r2SCAN run on YCu4Ge2 (#136) finished: average volume per atom = 15.1 Å³ per atom
the study of a defect (r2SCAN, against HSE06's band edges, with one trapped carrier's self-interaction removed) run on ZrMoO5 (#15), H interstitial finished: E_f(defect) at EF = (EV + EC)/2 for the most favorable chemical potentials = -1.05 eV
r2SCAN run on CaLaAuSi3 (#69), neutral Au vacancy, Au-rich regime finished: formation energy = 1.87 eV
r2SCAN+rVV10 run on Zr4GeTe5 (#12) finished: shear modulus G = 38 GPa, E-modulus = 93 GPa